First-principles data

crystal	system	functional	remark	IP [eV]
BiSbS3	sheet, -1.5% uniaxial strain in its plane, at right angles to a shortest lattice vector	GGA-PBEsol	doubtful	5.99
GaBi3Se3Te3	free-standing 2D crystal	HSE06 hybrid DFT	doubtful	5.86
SnGeAs4Se8	free-standing 2D crystal	r2SCAN+rVV10	doubtful	5.42
lead(II) oxide	free-standing 2D crystal	GGA-PBE	-	4.51
chromium triiodide	free-standing 2D crystal	GGA-PBE	-	5.44
MoWS4	free-standing 2D crystal	HSE06 hybrid DFT	-	6.25
CdZn3O4	sheet	HSE06@PBE	doubtful	6.70
HfSeTe	free-standing 2D crystal, +2.4% biaxial strain in its plane	optB88-vdW	-	5.13
Sn2S3Se	free-standing 2D crystal	GGA-PBEsol	doubtful	6.24
Ge2SSe	free-standing 2D crystal, +4% uniaxial strain along a shortest lattice vector	rev-vdW-DF2	-	4.69
Ti2S3Se	free-standing 2D crystal, on the lattice of Hf2S3Se	r2SCAN+SOC	doubtful: the cells may differ in a second way, such as a distortion that only some of them made, so their differences needn't come from the stated change	6.34
AsSbSeTe2	free-standing 2D crystal	rSCAN	-	4.78
indium(I) iodide	free-standing 2D crystal	DFT-LDA	-	4.83
GeSb2Se4	free-standing 2D crystal	MS2	doubtful	5.64
SnHfS4	free-standing 2D crystal	r2SCAN meta-GGA	-	6.95
In2Sb2S3Te2Se	free-standing 2D crystal	AM05	doubtful	4.84